Calculated properties

1. Sb2O5 (space group P21/c), -0.8% biaxial strain in the (100) plane: r²SCAN longest distance from O to its first shell of neighbours 2.149 Å, strain normal to the (100) plane 0.674 %
2. RuV₃O₈ (space group Cmmm, orthorhombic), -1.5% uniaxial strain along [001]: GGA-PBE (remark: doubtful) longest distance from O to its first shell of neighbours 2.002 Å, mean transverse strain 0.432 %
3. Li2TiO3 (space group C2/c), -1.6% biaxial strain in the (001) plane: GGA-PBE longest distance from O to its first shell of neighbours 2.272 Å, strain normal to the (001) plane 0.626 %
4. YNbO₄ (space group P2/c, monoclinic), +1.5% biaxial strain in the (010) plane: GGA-PBE longest distance from O to its first shell of neighbours 1.985 Å, strain normal to the (010) plane -1.494 %
5. PbZrO₃ (space group Amm2, orthorhombic), +1% biaxial strain in the (010) plane: GGA-PBEsol longest distance from O to its first shell of neighbours 2.205 Å, strain normal to the (010) plane -0.784 %
6. Ba₃ZrTi₂O₉ (space group Cmmm, orthorhombic), +1.5% uniaxial strain along [100]: GGA-PBE longest distance from O to its first shell of neighbours 2.134 Å, mean transverse strain -0.335 %
7. MgZn3O4 (space group Amm2), -0.8% uniaxial strain along [010]: r²SCAN longest distance from O to its first shell of neighbours 1.985 Å, mean transverse strain 0.299 %
8. AgH₄GaO₄ (space group P2/m, monoclinic), at 2 GPa: PBE+D3(BJ) longest distance from O to its first shell of neighbours 0.979 Å, change in volume -4.838 %
9. layered Li₂MnO₃, +0.8% uniaxial strain along [010]: LDA longest distance from O to its first shell of neighbours 2.102 Å, mean transverse strain -0.159 %
10. La₂FeCoO₆ (space group P-1, triclinic), +4.5% uniaxial strain along [100]: GGA-PBEsol longest distance from O to its first shell of neighbours 2.003 Å, mean transverse strain -1.227 %
11. GeSiN2O (space group P21), +1% uniaxial strain along [010]: GGA-PBEsol (remark: doubtful) longest distance from O to its first shell of neighbours 1.779 Å
12. GeHfO₃ (space group Amm2, orthorhombic), at 6 GPa: GGA-PBE longest distance from O to its first shell of neighbours 2.047 Å, change in volume -4.355 %
13. HfWO₅ (space group Pm, monoclinic), -1.5% biaxial strain in the (100) plane: GGA-PBE longest distance from O to its first shell of neighbours 2.195 Å, strain normal to the (100) plane 0.948 %
14. LaTa₃O₉ (space group C2/m, monoclinic), +2% uniaxial strain along [010]: GGA-PBEsol longest distance from O to its first shell of neighbours 2.069 Å, mean transverse strain -0.630 %
15. HfTiO4 (space group P21/m), at 1.5 GPa: GGA-PBE longest distance from O to its first shell of neighbours 2.310 Å, change in volume -1.062 %
16. La₂SO₆ (space group C2/c, monoclinic), +0.8% biaxial strain in the (010) plane: GGA-PBE longest distance from O to its first shell of neighbours 2.442 Å, strain normal to the (010) plane -0.788 %
17. GaAlO₃ (space group Cm, monoclinic), +2% uniaxial strain along [010]: GGA-PBE longest distance from O to its first shell of neighbours 2.099 Å, mean transverse strain -0.487 %
18. MgSn₂O₅ (space group Cmcm, orthorhombic), -1% uniaxial strain along [010]: GGA-PBEsol longest distance from O to its first shell of neighbours 2.242 Å, mean transverse strain 0.291 %
19. Sr₂HfZrO₆ (space group Pmm2, orthorhombic), at 12 GPa: GGA-PBEsol longest distance from O to its first shell of neighbours 2.065 Å, change in volume -6.266 %
20. ZrSi₂O₆ (space group C222, orthorhombic), at 4.5 GPa: r²SCAN longest distance from O to its first shell of neighbours 1.605 Å, change in volume -4.275 %
21. TaVMoO8 (space group Cm), at 7.5 GPa: r²SCAN longest distance from O to its first shell of neighbours 2.099 Å, change in volume -4.285 %
22. HfTiZr2O8 (space group P-42m), +1.5% uniaxial strain along [001]: GGA-PBE (remark: doubtful) longest distance from O to its first shell of neighbours 2.134 Å
23. orthorhombic CrVO₄: GGA-PBE longest distance from O to its first shell of neighbours 2.013 Å
24. MgZn₂O₃ (space group Imm2, orthorhombic), -1.2% uniaxial strain along [001]: GGA-PBEsol longest distance from O to its first shell of neighbours 1.980 Å, mean transverse strain 0.513 %